Calculated properties

* amorphous InGaZnO₄ with a low mass density of 4.75 g cm⁻³, In atom (bonded to 5 O at 2.07 to 2.23 Å), quenched, defect-free, sample ID 5: HSE06 on r2SCAN geometries (remark: such values missed their lab check, which had only other elements; a learned potential made the glass) ¹¹⁵In quadrupole coupling C_Q (eQV_zz/h) 437 MHz